r2SCAN+rVV10 gives sodium bismuth chloride (Na2BiCl6) (space group C2/m, no. 12) a computed Eg (direct) of 0.37 eV and a computed E_gap with SO coupling of 0.28 eV.